DFT results

Al(N(CH3)2)2(iPr-amd) adsorbed on Al/Cu-terminated η2-CuAl(001) (axes b < c < a), iPr-amd: N,N'-diisopropylacetamidinate
functional: rev-vdW-DF2
adsorption zero-point energy difference, adsorbed minus free state: 0.09 eV
net atoms-in-molecules (AIM) charge of the adsorbate: -0.40 e
ΔΦ upon adsorption (1 adsorbate per 1.48 nm²): -1.37 eV
highest harmonic wavenumber of the adsorbate: 3083 cm^-1

cyclo-[CH(CH2CH3)CH2CH2CH2CH2] on Al-terminated Ni2Al3(10-11)
functional: rev-vdW-DF2
adsorption zero-point energy difference, adsorbed minus free state: -0.03 eV
net atoms-in-molecules (AIM) charge of the adsorbate: -0.14 e
ΔΦ upon adsorption (1 adsorbate per 1.21 nm²): -0.34 eV
highest harmonic wavenumber of the adsorbate: 3009 cm^-1

Ir(100) with adsorbed BH2OC(CF3)(CHC(CF3)(O))
functional: rev-vdW-DF2
remark: a lower, chelated state may have been missed; some starts fell apart, so it may be short-lived
adsorption zero-point energy difference, adsorbed minus free state: -0.22 eV
net atoms-in-molecules (AIM) charge of the adsorbate: -0.95 e
ΔΦ upon adsorption (1 adsorbate per 1.86 nm²): 0.13 eV
highest harmonic wavenumber of the adsorbate: 2962 cm^-1